tetragonal Ba$_3$Gd$_2$O$_7$ (I4/mmm)
functional: r²SCAN
unscreened plasma energy of the conduction electrons: 2.62 eV
smallest principal value of unscreened ħω_p: 0.04 eV
lowest-energy plasmon: 1.71 eV
onset of interband transitions: 0.80 eV
width of the transparent region above the plasmon frequency: 3.57 eV
−Re(ε)/Im(ε) at a wavelength of 633 nm: 0.80

cubic CaNi$_4$Bi$_{12}$ (Im$\bar{3}$)
functional: r2SCAN+rVV10
unscreened plasma energy of the conduction electrons: 3.53 eV
lowest-energy plasmon: 14.67 eV
−Re(ε)/Im(ε) at a wavelength of 633 nm: 0.32
α$_s$ (opaque sample): 33 %
visible light transmittance of a 10 nm film: 19 %
average interband ε₂ between 800 and 2500 nm: 55

monoclinic BaAu$_2$In$_2$ (C2/m)
functional: r²SCAN
unscreened plasma energy of the conduction electrons: 4.80 eV
smallest principal value of unscreened ħω_p: 4.46 eV
lowest-energy plasmon: 9.71 eV
−Re(ε)/Im(ε) at a wavelength of 633 nm: 0.77
α$_s$ (opaque sample): 35 %
visible light transmittance of a 10 nm film: 34 %

rhombohedral SrMgPd$_2$Ga$_4$ (R$\bar{3}$m)
functional: r²SCAN
unscreened plasma energy of the conduction electrons: 5.00 eV
smallest principal value of unscreened ħω_p: 2.94 eV
lowest-energy plasmon: 12.73 eV
−Re(ε)/Im(ε) at a wavelength of 633 nm: 0.26
α$_s$ (opaque sample): 41 %
visible light transmittance of a 10 nm film: 37 %

NbVWMo (F-43m)
functional: r²SCAN
unscreened plasma energy of the conduction electrons: 7.56 eV
lowest-energy plasmon: 11.50 eV
−Re(ε)/Im(ε) at a wavelength of 633 nm: 0.03
α$_s$ (opaque sample): 34 %
visible light transmittance of a 10 nm film: 16 %
average interband ε₂ between 800 and 2500 nm: 32

orthorhombic La$_5$In$_2$Si (Pbam)
functional: r²SCAN
unscreened plasma energy of the conduction electrons: 1.97 eV
smallest principal value of unscreened ħω_p: 1.57 eV
lowest-energy plasmon: 11.80 eV
−Re(ε)/Im(ε) at a wavelength of 633 nm: 0.07
α$_s$ (opaque sample): 42 %
visible light transmittance of a 10 nm film: 24 %

hexagonal LaPd$_2$Ga$_3$ (P6/mmm)
functional: r²SCAN
unscreened plasma energy of the conduction electrons: 5.74 eV
smallest principal value of unscreened ħω_p: 5.02 eV
lowest-energy plasmon: 13.71 eV
−Re(ε)/Im(ε) at a wavelength of 633 nm: 0.58
α$_s$ (opaque sample): 38 %
visible light transmittance of a 10 nm film: 35 %

tetragonal LaPd$_2$SnSb (P4/nmm)
functional: r²SCAN
unscreened plasma energy of the conduction electrons: 4.20 eV
smallest principal value of unscreened ħω_p: 2.47 eV
lowest-energy plasmon: 12.38 eV
−Re(ε)/Im(ε) at a wavelength of 633 nm: 0.11
α$_s$ (opaque sample): 43 %
visible light transmittance of a 10 nm film: 33 %